Formula; Symmetry; Theory; Mean Bader charge (La) [e]; Mean Bader charge (P) [e]
orthorhombic La3P; Pnma; r²SCAN+rVV10; 0.60; -1.81